Simulation summary

[ωB97M-V/C-PCM//B3LYP-D4] Si-N bond-breaking reaction in wet etching of silicon nitride (modeled as a Si(NHSiH3)2(NH2)-NH2 cluster) by aqueous OH⁻ with N(CH3)4⁺, 3 further explicit waters, etchant at 1 mol/L, its parts already together, associative path (remark: this method missed its lab check): Gibbs energy of the reactant complex relative to the separated reactants (25 °C) = 30.9 kJ/mol, Gibbs energy of the first transition state relative to the separated reactants (Si-O forms, 25 °C) = 51.7 kJ/mol, Gibbs energy of the first intermediate relative to the separated reactants (adduct, 25 °C) = 21.1 kJ/mol, Gibbs energy of the second intermediate relative to the separated reactants (adduct, 25 °C) = 14.3 kJ/mol, Gibbs energy of the third transition state relative to the separated reactants (Si-N breaks, 25 °C) = 11.5 kJ/mol, Gibbs energy of the product complex relative to the separated reactants (25 °C) = -51.4 kJ/mol
[ωB97M-V/C-PCM//B3LYP-D4] aqueous-phase oxidation of the Ge-Ge bond of GeH(GeH3)(OH)-GeH3 (Ge cluster model) by H2O2 + HF, 3 further explicit waters, etchant at 1 mol/L, its parts already together, multistep oxidation (remark: this method missed its lab check): Gibbs energy of the reactant complex relative to the separated reactants (25 °C) = 28.2 kJ/mol, Gibbs energy of the intermediate relative to the separated reactants (adduct, 25 °C) = 21.8 kJ/mol, Gibbs energy of the second transition state relative to the separated reactants (Ge-O forms, Ge-Ge breaks, O-O breaks and H transfer, 25 °C) = 135.0 kJ/mol, Gibbs energy of the product complex relative to the separated reactants (25 °C) = -361.6 kJ/mol
[r2SCAN on HSE06 geometries] w-aluminium nitride, Ge–Zn complex (Ge_Al–Zn_Al), charge +1, spin 1/2, about C1 symmetry, nucleus: Zn with 4 N at 1.95 to 2.22 Å, part of the defect, 2.22 Å from the atom with the most spin: quadrupole coupling eQVzz/h of ⁶⁷Zn = 50.2 MHz, net spin on the atom (in its Voronoi cell) = 0.055 electrons
[G0W0@ωB97X-D3(BJ)//ωB97X-D3(BJ)] gaseous TeO2(OH)2, name: dihydroxodioxotellurium (remark: not checked against measurements): binding energy of occupied level 8 (counted from the highest, with levels of like energy grouped) = 19.0 eV, binding energy of occupied level 9 (counted from the highest, with levels of like energy grouped) = 21.4 eV, binding energy of occupied level 10 (counted from the highest, with levels of like energy grouped) = 29.4 eV, binding energy of occupied level 11 (counted from the highest, with levels of like energy grouped) = 30.3 eV, binding energy of occupied level 12 (counted from the highest, with levels of like energy grouped) = 32.7 eV, binding energy of occupied level 13 (counted from the highest, with levels of like energy grouped) = 33.6 eV
[RPBE] fcc Cu bicrystal with substitutional Cl at its Σ5 (210)[001] symmetric tilt boundary, one Cl atom per 0.14 nm² of boundary, pulled along its normal at 0 K with the lateral lattice held, 30-site bicrystal 3.6 Å across at its narrowest with boundaries 12 Å apart (remark: not checked against measurements; the boundary with Cl gave way in part first, so it may depend much on the loading steps): change in the ideal tensile strength from the clean boundary's = -28.0 %
[r2SCAN on r2SCAN+rVV10 geometries] a-Zn2SiO4, reaction Si-O + H2 → Si-H + H-O of one molecule with one Si-O bond, lowest found in a search over such bonds (remark: barely checked against measurements; a learned potential made the glass; probably about 0.2 eV too low, to judge by coupled cluster on molecules; the search is unsure in glasses with a metal; reducing the cations instead may be far more favourable; a higher saddle may lie on the way): transition-state energy (relative to the free gas and the empty glass) = 1.31 eV
[r²SCAN] OsAl (Pm-3m), isolated [110] nanowire with a diameter of 0.99 nm, made, 24 atoms per repeat, as Al12Os12, 300 K, current along the wire (remark: not checked against measurements; partly reconstructed from the ideal cut; very sensitive to the Fermi level): ballistic conductance = 1.33 G₀, ballistic conductance per cross-sectional area = 0.135 ×10¹⁵ S/m², ratio to the bulk's ballistic conductance per area = 0.0993, ratio to the bulk's conductivity (at the same constant relaxation time) = 0.0252
[rev-vdW-DF2] H2O adsorbed on the (111) face of rhodium with an existing adlayer of 1.9 acac/nm², 1.57 nm² cell, acac: acetylacetonate (remark: this method missed its lab check on clean surfaces): adsorption energy (negative if bound) = -0.80 eV
[r²SCAN] cubic gallium monoarsenide, As–C complex (As_Ga–C_As), charge -1, atom: C with 1 As at 2.05 Å and 3 Ga at 2.05 to 2.08 Å, part of the defect: Bader charge of C (ground state) = -1.22 e
[PBEsol on r2SCAN+rVV10 geometries] a free-standing (001) film of 6 cation layers cut from monoclinic (P21/c) ZrO2, 2×1 cell, bare, doped with 1 Al for Zr and 1 F for O per 54 Å² cell, dopants in the outermost cation layer (remark: the same calculation in r2SCAN+rVV10 missed its lab check): segregation energy from the film's middle (negative if favorable) = -1.494 eV per Al
[RPBE on r2SCAN geometries] MoP (molybdenum monophosphide) (P-6m2), Bi diffusion via vacancies, on Mo's site, paired with a vacancy of Mo (remark: not checked against measurements; a structure wasn't relaxed in its final electronic state; a saddle isn't fully relaxed; an upper bound; activation energies built on it missed their lab check): migration barrier (within the (001) plane) = 3.81 eV, top of the highest hop in which the guest moves (above the lowest guest-vacancy pair) = 1.33 eV
[r²SCAN] amorphous In-Ga-Zn oxide (In:Ga:Zn = 2:1:3), Zn atom (bonded to 4 O at 1.93 to 2.05 Å), defect-free, quenched sample 5 (remark: such values missed their lab check; a learned potential made the glass): quadrupole coupling C_Q of ⁶⁷Zn = 20.9 MHz, field-gradient asymmetry η = 0.55
[r²SCAN] HfSiO4 (I41/amd), Si on Hf's site next to Si on Hf's site, charge +2, C1 symmetry, atom: the other of the defect's two Si, with 4 O as neighbours (remark: further local modes may be missing): single-atom (Einstein) wavenumber (stiffest axis, with all other atoms held) = 750 cm-1, single-atom (Einstein) wavenumber (middle axis, with all other atoms held) = 647 cm-1, single-atom (Einstein) wavenumber (softest axis, with all other atoms held) = 559 cm-1
[rev-vdW-DF2] reaction Ir(hfac)(CO)2(g) + 9/7 (CH3)3CNH2(g) → Ir(s) + 24/7 C2H2(g) + 9/7 HCN(g) + 4 CO(g) + 1/2 H2(g) + 6 HF(g), hfac: hexafluoroacetylacetonate (remark: this method missed its lab check, putting depositions too far uphill): electronic reaction energy = 13.07 eV, reaction free energy with each gas at 1 bar (200 °C) = 2.38 eV, reaction free energy with each gas at 1 bar (300 °C) = 0.40 eV, reaction free energy with each gas at 1 bar (400 °C) = -1.59 eV
[DD-r2SCAN] 4H-SiC (P63mc), P on C's site next to a vacancy of C, on the hexagonal site of C and the hexagonal site of C, net spin 1 μB at charge 0 and 0 μB at charge -1 (remark: one charge is never the lowest (negative U); the carrier changes its orbital on the way; such barriers missed their lab check, and real ones can be far lower): classical capture barrier from the configuration-coordinate curves (electron capture at charge 0) = 0.14 eV, Marcus capture barrier (electron capture at charge 0) = 0.09 eV, Marcus capture barrier (hole capture at charge -1) = 0.96 eV
[r²SCAN] MoN (molybdenum mononitride) (Pnma), Rh-for-N substitution (Rh_N), rich limits set by the pure elements or spontaneous vacancies, ignoring other compounds (remark: not checked against measurements; the perfect host can distort, which makes this less sure): solution energy (Mo-rich, Rh from bulk Rh) = 4.96 eV, solution energy (N-rich, Rh from bulk Rh) = 5.98 eV